Computed values

Calculations on TiNbMo2 (P2/m) with PBEsol yield a bulk modulus K of 208 GPa. With AM05, we obtain for Sn4SbAs3 (Pm-3m) (remark: doubtful) a DOS within ~0.4 eV of E_F of 0.368 states/eV per atom.